DFT results

| Crystal | Symmetry | Case | Method | Remark | Result |
|---|---|---|---|---|---|
| B adlayer on the Ir(100) surface | - | in-plane cell area 1.19 nm² | rev-vdW-DF2 | the surface itself rearranges; may be far too high, as forms that rebuild the surface were set aside | work function Φ at 19.3 nm⁻² 5.06 eV; average Bader charge per adsorbate at a coverage of 19.3 nm⁻² 0.33 e |
| ZrN | Fm-3m | freestanding nanowire (growth direction [110], diameter 1.07 nm), 24 atoms per unit cell, composition Zr<sub>12</sub>N<sub>12</sub> | PBEsol on rescaled r2SCAN geometries | this method missed its lab check on elements' work functions | WF 3.67 eV |